## Co2VSi2 in I4/mmm, no. 139
PBEsol results
remark: without LO-TO splitting
highest-frequency Γ mode without LO–TO splitting: 590 1/cm

## ordered Cd0.2Hg0.8Te in I-4, no. 82
mBJ results
calculated minimum vertical band gap: 0.288 eV
lab value: Cd0.2Hg0.8Te (alloy, F-43m): band gap 0.16 eV (298 K, optical absorption)

## LaTi3 in Cmmm
PBEsol results
remark: doubtful
Fermi-surface average of v_F: 2.409 10⁵ m/s

## BaIrNiCu in R3m, +0.8% biaxial strain in the (0001) plane
PBEsol results
lowest ω_opt(Γ) (< 0 if imaginary): 47.72 1/cm

## CdI2-type HfSe2, -2.4% (0001) biaxial strain
r2SCAN+D3(BJ) results
remark: without LO-TO splitting
highest-frequency Γ mode without LO–TO splitting: 234 1/cm

## tetragonal PbTiO3, +2% (110) biaxial strain, out-of-plane dimension fixed
r2SCAN results
mean nearest-neighbour (NN) spacing: 1.986 Å
minimum first-shell distance around Pb: 2.474 Å
longest Pb bond length in the first coordination shell: 2.893 Å

## AuIn2 in Fm-3m, +0.5% biaxial strain in the (110) plane
PBEsol results
lowest ω_opt(Γ) (< 0 if imaginary): 114.1 1/cm

## BeCd4Se3Te2 in Imm2, no. 44, external pressure of 3 GPa
r2SCAN results
remark: without LO-TO splitting
highest-frequency Γ mode without LO–TO splitting: 456 1/cm